We ran DFT-r2SCAN on the 12 O atoms (those within 4 Å of the defect) at interstitial H (charge -1; as H on metal; nearest metals Zn at 1.7 Å, Ga at 1.8 Å, Zn at 2.2 Å, Ga at 2.9 Å and Ga at 3.1 Å) in low-density amorphous InGaZnO4 (5.53 g/cm³) (remark: not checked against measurements; a learned potential made the glass; usually not the lowest form at this charge; without the cell's charged background, about 0.2 eV higher per unit of positive charge) and found that its average initial-state O 1s core-level binding energy shift relative to the same atoms in the defect-free structure is -0.17 eV.